formula, space group, case, theory, remark, result
gaseous C2F6, -, name: hexafluoroethane, binary-encounter-Bethe (BEB) theory on Hartree-Fock orbitals with an ωB97M-V threshold, its ionization threshold is unsure, total electron ionization (EI) cross-section maximum 8.06 Å²
As substituting for Si at the coincidence interface of Si-terminated CoSi2(111) with Si-terminated 3C-SiC(111), -, "one solute atom per 1.10 nm², matched at 9:13 surface cells, rotated by 13.9°, SiC strained by 1.5% and 1.5%", DFT (r2SCAN), "this method missed its lab check; an idealized interface, with no sites tried inside the SiC", "Rice-Wang change in work of separation per solute atom, solute on the CoSi2 fracture surface (negative if embrittling) -0.79 eV; W_sep(segregated) − W_sep(clean) per unit area, solute on the CoSi2 fracture surface -0.11 J m-2"
Co(0001)-mediated cleavage SiH3N(C(CH3)(NCH(CH3)2))(CH(CH3)2)_ads → iPr-amd_ads + SiH3_ads, -, "iPr-amd: N,N'-diisopropylacetamidinate", rev-vdW-DF2, not checked against measurements, "surface reaction energy ΔE, each adsorbate in its own cell -2.25 eV"
amorphous SiO2 with 4.1 OH/nm², -, "band of the antisymmetric Hf-Cl stretch of Cl bonded to Hf (mixed with the torsion of OH bonded to Si; one mode per cell) at the reacting site after the step O-H* + HfCl4 → O-HfCl3* + HCl, in-plane cell area of 1.5 nm²", r²SCAN+rVV10, "such values missed their lab check in r2SCAN+rVV10; one small patch, and a learned potential made the glass; the product may have lower forms; less sure, as it couples to atoms that were held", harmonic vibrational frequency 329 1/cm
amorphous In-Ga-O with In:Ga = 3:1, -, "O atom (bonded to 2 In and 1 Ga at 1.85 to 2.13 Å), undefected host, quenched structure no. 3", DFT (r2SCAN), such values missed their lab check; a learned potential made the glass, ¹⁷O quadrupole coupling constant (C_Q) 3.79 MHz; ηQ 0.58
Mo, Im-3m, "free-standing 0.73 nm thick (111) film, 8 atomic layers, with 5.8 Cl atoms/nm² adsorbed in an ordered layer on the top face, 300 K, current along [10-1]", DFT (r2SCAN), not checked against measurements, conductance per unit width in the ballistic limit (Fermi energy shifted by -0.2 eV) 5.85 G₀/nm; conductance per unit width in the ballistic limit (Fermi energy shifted by -0.1 eV) 5.98 G₀/nm; conductance per unit width in the ballistic limit (Fermi energy shifted by +0.1 eV) 4.86 G₀/nm; conductance per unit width in the ballistic limit (Fermi energy shifted by +0.2 eV) 3.33 G₀/nm
amorphous In-Ga oxide (In:Ga = 1:5), -, "In atom (neighbours O at 2.05, 2.10, 2.11, 2.16, 2.25 and 2.36 Å; nearest metal Ga at 3.00 Å), defect-free, quenched sample 1", DFT (r2SCAN), not checked against measurements; a learned potential made the glass, "In 1s binding energy shift in the initial-state approximation, relative to the In mean in the pristine film -0.44 eV"
Al, Fm-3m, "Mo-O pair (Mo on Al's site and interstitial O), 108-site supercell, 4.31 Å apart, sharing 1 host neighbour, O beside 4 Al", DFT (r2SCAN), not checked against measurements; may not be converged with the k-mesh, binding energy of the complex (positive if association is favoured) 0.051 eV
surface step CH2C(CH2)CH2O* + O* → CH2C(CH2)CHO* + OH* on the (0001) face of ruthenium, -, -, harmonic transition-state theory on optB88-vdW//rev-vdW-DF2, the same calculation in rev-vdW-DF2 missed its lab check on barriers, "log10 of the forward rate constant in s⁻¹ at 200 °C, per site at unit coverages -2.2; log10 of the forward rate constant in s⁻¹ at 300 °C, per site at unit coverages 0.5; log10 of the forward rate constant in s⁻¹ at 400 °C, per site at unit coverages 2.4; log10 of the reverse rate coefficient in s⁻¹ per surface site at 300 °C, for unit coverages of the reacting species 2.5"
gas-phase dissociative electron attachment e⁻ + SnMe2 → SnMe + CH3⁻, -, -, CCSD(T)//ωB97X-D3(BJ), not checked against measurements, 0 K thermochemical limit for the reaction 2.31 eV
Ca + Sb system (two neutral atoms in free space), -, "zero of energy at infinitely separated atoms, lowest electronic state obtained", scalar-relativistic r²SCAN, not checked against measurements, V(r = 0.6 Å) 1026.7 eV; V(r = 0.7 Å) 604.9 eV; V(r = 0.8 Å) 378.7 eV; V(r = 0.9 Å) 249.5 eV; V(r = 1 Å) 170.0 eV; V(r = 1.1 Å) 116.8 eV
gaseous MoCpH2⁻, -, "quintet, anion of: (cyclopentadienyl)dihydridomolybdenum", PBE0-D3(BJ)//ωB97X-D3(BJ), "the singlet is spin-contaminated, so the true gap may differ much", "singlet–quintet electronic energy gap, E(singlet) − E(quintet) 0.41 eV"
monoclinic HfO2, P21/c, "N on O's site next to Y on Hf's site, charge +4, at a 3-fold site of O, C1 symmetry", RPBE at r²SCAN's lattice, -, mean N–O distance (defect N to 2 O neighbours) 1.283 Å
adsorbed B atom on CoAl(110) with mixed Al–Co termination, -, -, RPBE//rev-vdW-DF2, the same calculation in rev-vdW-DF2 missed its lab check, formation energy relative to BH3(g) and H2(g) -0.73 eV
the reaction 3/2 Mo3Si(s) + MoF6(g) → 11/2 Mo(s) + 3/2 SiF4(g), -, -, RPBE//rev-vdW-DF2, "this method missed its lab check, putting depositions too far uphill", reaction energy (electronic) -3.94 eV; ΔG at 200 °C with each gas at 1 bar -4.26 eV; ΔG at 300 °C with each gas at 1 bar -4.34 eV; ΔG at 400 °C with each gas at 1 bar -4.40 eV
gaseous GaClF2, -, -, ωB97X-D3(BJ), -, molecular dipole moment 0.96 D
gaseous MoCl3(PMe3)2⁻, -, "triplet, anion of: trichlorobis(trimethylphosphine)molybdenum", ωB97X-D3(BJ), -, Hirshfeld charge on Mo 0.22 e; lowest Hirshfeld partial charge on any Cl atom -0.45 e; Hirshfeld charge of the most positive chlorine atom -0.37 e; least positive Hirshfeld charge on one trimethylphosphine ligand -0.04 e; most positive Hirshfeld charge on one trimethylphosphine ligand 0.02 e; Mo Hirshfeld spin population 1.59
Al substituting for Cu at the coincidence interface of Al-terminated θ-CuAl2(001) with Ti(0001), -, "substituting on the most compressed Cu site, one antisite atom per 1.08 nm², matched at 3:15 surface cells, rotated by 15°, Ti strained by 0.1% and -3.6%", DFT (r2SCAN), "not checked against measurements; an idealized interface, with no sites tried inside the Ti; the partner has distorted; the host has moments that may be an artifact; the interface was relaxed in a higher electronic state; the antisite atom relaxes over 1 Å off that site", "solute binding energy relative to a substitutional site in bulk CuAl2, negative if bound -0.60 eV"
hexagonal Si3N4 (silicon nitride), P6_3/m, "decohesion at a (10-10) layer of interstitial hydrogen atoms, structure type: β-Si3N4, 9.06 H/nm² = 2 per in-plane primitive cell, net cell charge: 0, interlayer distance at cut: 1.24 Å, termination: Si on both sides", DFT (r2SCAN), not checked against measurements; may depend on the slab's thickness, "change in relaxed cleavage energy per hydrogen atom (energy of segregation from the crystal to the cleaved surface, negative means embrittlement) -2.79 eV; change in relaxed work of separation ΔW_sep/W_sep,0 relative to the pure crystal -82.1 %; relaxed work of separation W_sep (both surfaces combined) 0.881 J m-2"
bixbyite indium oxide, -, "calcium dopant on an indium site (Ca(In)), charge 0, spin 1/2, on the In site with 6 O at a mean 2.18 Å, about C1 symmetry, nucleus: In with 5 O at 2.08 to 2.21 Å, 2.53 Å from the atom with the most spin", hybrid DFT (HSE06), "a lower, rearranged state exists; the isotropic part lacks core polarization", isotropic part of the ¹¹⁵In hyperfine interaction -229 MHz; anisotropic ¹¹⁵In hyperfine interaction constant b (A∥ = a + 2b) -2.95 MHz
Al + Zr system (two neutral atoms in free space), -, lowest-energy electronic state found, scalar-relativistic r²SCAN, -, highest occupied molecular orbital energy at a separation of 0.2 Å -2.80 eV; highest occupied molecular orbital energy at a separation of 0.25 Å -3.84 eV; highest occupied molecular orbital energy at a separation of 0.3 Å -3.79 eV; highest occupied molecular orbital energy at a separation of 0.35 Å -3.30 eV; highest occupied molecular orbital energy at a separation of 0.4 Å -2.87 eV; highest occupied molecular orbital energy at a separation of 0.45 Å -2.36 eV
"InGaZnO4 (amorphous, low density, 5.53 g/cm³)", -, "Zn atom (neighbours O at 1.84, 1.93 and 1.95 Å; nearest metal In at 3.05 Å; 2.24 Å from the defect) at an O vacancy (charge +2; the missing O was bonded to 2 In, 1 Ga and 1 Zn; nearest metals Zn at 2.2 Å, In at 2.5 Å, In at 2.6 Å, Ga at 3.0 Å and Ga at 3.3 Å)", HSE06 on r²SCAN geometries, such values missed their lab check; a learned potential made the glass; includes a lasting rearrangement of the glass, zinc-67 quadrupolar coupling C_Q 48.5 MHz; ηQ 0.64
clean rutile SnO2(110) surface, -, -, r²SCAN on r²SCAN+rVV10 geometries, -, out-of-plane ε∞ in the middle of a thin slab 4.1
a free-standing (001) film of 10 cation layers cut from rutile (P42/mnm) TiO2, -, "2×2 cell, with 4 × (O replaced by NH) on each face per 84 Å² cell", r²SCAN+rVV10, not checked against measurements, "⟨M–N⟩ bond length of 3-coordinated surface N atoms 1.94 Å; avg. Bader charge of surface N (CN = 3) -1.42 e; mean cation–NH2 bond distance for 1-fold coordinated NH2 at the surface 1.89 Å; avg. NH2 Bader charge (at the surface, bound to 1 cation) -0.48 e; ⟨M–O⟩ bond length of 2-coordinated surface O atoms 1.83 Å; avg. Bader charge of surface O (CN = 2) -1.10 e"
"dissociative (e,2e) reaction of gas-phase AlH yielding Al⁺ and atomic H", -, -, ωB97M-V//ωB97X-D3(BJ), not checked against measurements, 0 K thermochemical limit for the reaction 8.77 eV
amorphous Al2O3 with 7.2 OH groups/nm², -, "C atom (bonded to 3 H and O) of intact adsorbed MeOH, adsorbed at an areal density of 0.90/nm²", HSE06 ΔSCF on r²SCAN+rVV10 geometries, "not checked against measurements; one small patch, and a learned potential made the glass; the surface is metastable, as it has a lower form", C 1s binding energy shift relative to C bonded to 3 H and O in gas-phase methanol 0.09 eV
Si(110) with H termination away from the reaction site, -, "reaction CH3* + H* → CH4(g) (recombinative desorption) at two bonded surface atoms (Si-CH3 and Ge-H), A = 1.25 nm² per surface cell", r²SCAN+rVV10, -, "d(C–H) at the TS (bond formed) 1.46 Å; R(Si-C) in the transition-state geometry, bond broken 2.10 Å; R(Ge-H) in the transition-state geometry, bond broken 1.95 Å; νi(TS), lower bound 1186 1/cm"
"amorphous mixed oxide of indium, gallium and zinc in the atomic proportions 1:1:2", -, "Ga atom (bonded to 4 O; 2.83 Å from the defect) at interstitial H (charge +1; as a hydroxyl; nearest metals Ga at 2.4 Å, Zn at 2.6 Å, Zn at 2.8 Å, Ga at 2.8 Å and In at 3.0 Å)", HSE06 on r²SCAN geometries, "such values missed their lab check; a learned potential made the glass; the sign means little, as η is near 1", C_Q (e²qQ/h) of ⁷¹Ga 13.3 MHz
reaction Al(CH3CH(CH2)CH3)Cl2* → AlCl2* + CH3CH(CH2)CH3* on Al/Sc-terminated Al3Sc(111), -, -, harmonic transition-state theory on RPBE//rev-vdW-DF2, -, "log10 of the forward rate constant in s⁻¹ at 200 °C 3.2; log10 of the forward rate constant in s⁻¹ at 300 °C 4.8; log10 of the forward rate constant in s⁻¹ at 400 °C 6.0; log10 of the reverse rate coefficient in s⁻¹ per surface site at 300 °C, for unit coverages of the reacting species 6.6; reactive sticking coefficient at 300 °C (log10) -8.1"
"La/W co-substituted Pca2₁ HfO2 (La on 6.25% of cation sites, W on 3.12% of cation sites)", -, "stress-free, one Hf29La2WO64 SQS, homogeneous ferroelectric reversal along the tetragonal-mediated path", HSE06 on r²SCAN+rVV10 geometries, -, calculated band-gap energy (at the transition state) 4.19 eV
diamond cubic Si, Fd-3m, "interstitial vanadium (V, which isn't a vacancy), charge +2, spin 3/2, about Td symmetry, nucleus: Si with 4 Si at 2.36 to 2.42 Å and 1 V at 2.76 Å, 2.76 Å from the atom with the most spin, mean of 6 alike", r²SCAN on HSE06 geometries, -, net spin within the atom's Voronoi cell 0.073 electrons
"reaction of gaseous MoI4 with 6 SiH2I2(g) to give solid MoSi2, 4 SiI4(g) and 6 H2(g)", -, -, RPBE//rev-vdW-DF2, "this method missed its lab check, putting depositions too far uphill", reaction energy (electronic) -2.20 eV; ΔG at 200 °C with each gas at 1 bar -3.07 eV; ΔG at 300 °C with each gas at 1 bar -3.22 eV; ΔG at 400 °C with each gas at 1 bar -3.38 eV